[PBE] WSeTe (Cmc21, no. 36) (remark: doubtful: it includes the strain energy of another functional's geometry): relative energy vs. Pnnm ordering = 14.16 meV per atom